Calculated properties

## Q³ α-cristobalite SiO₂(101) surface (4.9 SiOH nm⁻²), band of the bend of OH bonded to Si (the higher in wavenumber of 2 such; one mode per cell) at the reacting site before the step Hf-O-H* + ZnEt2 → Hf-O-ZnEt* + C2H6 (earlier: HfCl4 binds at O-H and loses Cl as HCl, then H2O replaces the grafted group's Cl with OH, releasing HCl (three times)), cell area 1.6 nm²
rev-vdW-DF2 results
remark: such values missed their lab check in r2SCAN+rVV10
band position (harmonic approximation): 1073 1/cm